First-principles data

RPBE predicts that niobium substituting for aluminum (NbAl) in cubic Al$_3$Sc in Pm-3m (remark: not checked against measurements) has a formation energy relative to the most stable Nb site in the extreme Al-rich limit, where a native defect has zero formation energy of 2.41 eV, a formation energy relative to the most stable Nb site in the extreme Sc-rich limit, where a native defect has zero formation energy of 0.00 eV and a formation energy relative to the most stable Nb site, at the midpoint of the chemical potential range of 0.93 eV.